DFT results

zinc-blende GaP, gallium–phosphorus divacancy (V_Ga–V_P), charge +2, spin 1, about Cs symmetry, nucleus: P with 4 Ga at 2.36 to 2.37 Å, 3.89 Å from the atom with the most spin, mean of 2 alike by hybrid DFT (HSE06) (remark: the isotropic part lacks core polarization) => ³¹P HFC Axx (principal value of smallest magnitude) 10.0 MHz, ³¹P hyperfine parameter Ayy (principal value of intermediate magnitude) 10.6 MHz, ³¹P A-tensor principal component of greatest magnitude 33.5 MHz